| Crystal | Space group | Method | Result |
|---|---|---|---|
| TiNiAl | Amm2 | DFT (r2SCAN) | Ti 3d projected DOS at the Fermi level (states/eV per Ti atom) 1.08; Ni 3d projected DOS at the Fermi level (states/eV per Ni atom) 0.48; Al 3p projected DOS at the Fermi level (states/eV per Al atom) 0.23 |
| orthorhombic Sr2NiZn3 | Pmm2 | DFT (r2SCAN) | Sr 4d projected DOS at the Fermi level (states/eV per Sr atom) 0.63; Ni 3d projected DOS at the Fermi level (states/eV per Ni atom) 0.44; Zn 3d projected DOS at the Fermi level (states/eV per Zn atom) 0.007 |
| trigonal La6Al3Se14 | P3 | r²SCAN+rVV10 | La 5d projected DOS at the Fermi level (states/eV per La atom) 0.045; La 4f projected DOS at the Fermi level (states/eV per La atom) 0.042; Al 3p projected DOS at the Fermi level (states/eV per Al atom) 0.023; Se 4p projected DOS at the Fermi level (states/eV per Se atom) 0.49 |
| orthorhombic Zr3Mn | Immm | DFT (r2SCAN) | Zr 4d projected DOS at the Fermi level (states/eV per Zr atom) 0.94; Mn 3d projected DOS at the Fermi level (states/eV per Mn atom) 0.39 |
| SrCoC | P21/c | DFT (r2SCAN) | Sr 4d projected DOS at the Fermi level (states/eV per Sr atom) 0.12; Co 3d projected DOS at the Fermi level (states/eV per Co atom) 0.18; C 2p projected DOS at the Fermi level (states/eV per C atom) 0.059 |
| FeB-type YNi | - | DFT (r2SCAN) | Y 4d projected DOS at the Fermi level (states/eV per Y atom) 0.76; Ni 3d projected DOS at the Fermi level (states/eV per Ni atom) 0.33 |
| monoclinic Ba6PtAg2 | P21/c | DFT (r2SCAN) | Ba 5d projected DOS at the Fermi level (states/eV per Ba atom) 0.83; Pt 5d projected DOS at the Fermi level (states/eV per Pt atom) 0.063; Ag 4d projected DOS at the Fermi level (states/eV per Ag atom) 0.018 |
| monoclinic La6Ru2In | C2/m | DFT (r2SCAN) | La 5d projected DOS at the Fermi level (states/eV per La atom) 0.82; La 4f projected DOS at the Fermi level (states/eV per La atom) 0.10; Ru 4d projected DOS at the Fermi level (states/eV per Ru atom) 0.51; In 5s projected DOS at the Fermi level (states/eV per In atom) 0.042; In 5p projected DOS at the Fermi level (states/eV per In atom) 0.60 |